{"compound": "HgCN₂", "space_group": "R3̄m", "method": "DFT-PBEsol", "me* [m0]": 0.51}
{"compound": "Ga₂Ag₃Ca", "space_group": "Cmmm", "system": "biaxially strained by +1% in the (001) plane", "method": "DFT-r2SCAN", "remark": "without LO-TO splitting", "highest optical phonon frequency at Γ [cm-1]": 214}
{"compound": "CuPt-ordered AlInP₂", "system": "uniaxial strain ε = +2% along [0001]", "method": "PBEsol on HSE06 bands + SOC", "electron mobility averaged over all directions at 300 K [cm²/Vs]": 329.8, "μe along the stress axis at 300 K [cm²/Vs]": 447.1, "μn (⊥ stress, avg., 300 K) [cm²/Vs]": 271.1, "direction-averaged hole drift mobility at 300 K [cm²/Vs]": 162.7, "average hole mobility perpendicular to the stress at 300 K [cm²/Vs]": 217.6, "experiment": "Al0.5In0.5P (alloy, F-43m): electron mobility 400 cm²/(V s) (1e+17 carriers per cm³, 300 K, n-type, Se-doped)"}
{"compound": "Nb₂SeS₃", "space_group": "P3̄m1", "method": "r²SCAN+D3(BJ)", "E_f [eV per atom]": -1.18}
{"compound": "cubic antiperovskite Sr₃GeO", "space_group": "Pm3̄m", "method": "BEEF-vdW", "E_f [eV per atom]": -1.45}
{"compound": "PbBa₂GeO₆", "space_group": "P2₁", "method": "DFT-HSE06", "calculated min. direct gap [eV]": 3.312}
{"compound": "InCu₅", "space_group": "P6̄m2", "method": "DFT-r2SCAN", "cell volume per atom [Å³ per atom]": 13.6}
{"compound": "HfGeO₄", "space_group": "C2/m", "method": "DFT-HSE06", "calculated band gap [eV]": 5.46}